DFT results

| crystal | system | theory | remark | ¹⁷O quadrupole coupling C_Q (eQV_zz/h) [MHz] |
|---|---|---|---|---|
| amorphous In-Ga-O with In:Ga = 1:2 | O atom (bonded to 3 Ga at 1.87 to 1.93 Å), sample 2, generated by quenching, no defect introduced | HSE06 on r²SCAN geometries | such values missed their lab check; a learned potential made the glass | 6.02 |